DFT results

We ran WC on tantalum niobium silicide (TaNb$_{2}$Si$_{2}$) in P4/mbm, #127 (remark: doubtful: it includes the strain energy of another functional's geometry) and found that its mixing energy relative to Nb$_{3}$Si$_{2}$ and Ta$_{3}$Si$_{2}$ in the P4/mbm structure is -20.93 meV/atom.